Computed values

Ca substituting for Sr (15-fold site) in Sr3PtSn3 [P-1] (1 in 12) was studied in PBEsol, where its substitution energy E$_{sub}$ equals 0.01 eV.
Cl substituting for Se in CuGa2AsSe2 [I-4m2] (1 in 10) was studied in r²SCAN, where its substitution energy E$_{sub}$ equals 0.93 eV.
Within SevenNet-0 (machine-learned potential), arsenic substituting for sulfur (As$_\text{S}$) (site 2 of 3) in trigonal In$_{6}$TeS$_{3}$Se$_{2}$ [P3m1] (1/9 substitution) (remark: doubtful: it includes the strain energy of another functional's geometry) is found to have a substitution energy E$_{sub}$ of 1.13 eV.
Within r2SCAN+D4, gallium substituting for zinc (Ga$_\text{Zn}$) in orthorhombic LiZnCl$_{3}$ [Cmc2$_{1}$] (1/6 substitution) (remark: doubtful: it includes the strain energy of another functional's geometry) is found to have a substitution energy E$_{sub}$ of 1.85 eV.
Chlorine substituting for selenium (Cl$_\text{Se}$) (site 2 of 2) in triclinic La$_{6}$IrP$_{2}$Se$_{3}$ [P$\bar{1}$] (1/9 substitution) was studied in SevenNet-0 (machine-learned potential), where its substitution energy E$_{sub}$ equals 0.09 eV.
Within r2SCAN+rVV10, Li substituting for Al in delafossite AgAlO2 [R-3m] (1 in 16) is found to have a substitution energy E$_{sub}$ of 6.04 eV.
Silicon substituting for antimony (Si$_\text{Sb}$) (site 3 of 3) in trigonal InAl$_{5}$As$_{3}$Sb$_{3}$ [P3m1] (1/9 substitution) was studied in rMS-RPBEl (remark: doubtful), where its substitution energy E$_{sub}$ equals 0.72 eV.
Arsenic substituting for silicon (As$_\text{Si}$) (site 2 of 3) in orthorhombic WGeSi [Fmm2] (1/12 substitution) was studied in SevenNet-l3i5 (machine-learned potential), where its substitution energy E$_{sub}$ equals 1.13 eV.
Within r2SCAN+rVV10, manganese substituting for titanium (Mn$_\text{Ti}$) (site 5 of 5) in orthorhombic HfTi$_{5}$C$_{2}$N$_{4}$ [Pmm2] (1/20 substitution) (remark: doubtful: it includes the strain energy of another functional's geometry) is found to have a substitution energy E$_{sub}$ of 2.63 eV.
Within PBEsol, silicon substituting for gold (Si$_\text{Au}$) in tetra-auricupride (AuCu) (1/16 substitution) is found to have a substitution energy E$_{sub}$ of 0.14 eV.
Within r2SCAN+SOC, aluminum substituting for lead (Al$_\text{Pb}$) (next to 6 Te) in triclinic Pb$_{7}$S$_{2}$Te$_{5}$ [P$\bar{1}$] (1/14 substitution) (remark: doubtful: it includes the strain energy of another functional's geometry) is found to have a substitution energy E$_{sub}$ of 0.47 eV.
Within vdW-DF-C09, scandium substituting for vanadium (Sc$_\text{V}$) in 2H-VS$_{2}$ (1/8 substitution) (remark: doubtful: it includes the strain energy of another functional's geometry) is found to have a substitution energy E$_{sub}$ of -0.17 eV.
N substituting for O (site 2 of 3) in NaGeSbO5 [C2/c] (1 in 20) was studied in N12 (remark: doubtful: it includes the strain energy of another functional's geometry), where its substitution energy E$_{sub}$ equals 4.91 eV.
Gallium substituting for zinc (Ga$_\text{Zn}$) in monoclinic RbZnInAs$_{2}$ [C2/m] (1/6 substitution) was studied in PBEsol (remark: doubtful), where its substitution energy E$_{sub}$ equals 0.15 eV.
Lithium substituting for silicon (Li$_\text{Si}$) (site 2 of 3) in HP2-SiS$_{2}$ (1/12 substitution) was studied in BLYP+D3 (remark: doubtful: it includes the strain energy of another functional's geometry), where its substitution energy E$_{sub}$ equals 1.53 eV.
Aluminum substituting for gallium (Al$_\text{Ga}$) in cubic Ti$_{3}$Ga [Pm$\bar{3}$n] (1/8 substitution) was studied in HSE06, where its substitution energy E$_{sub}$ equals 0.44 eV.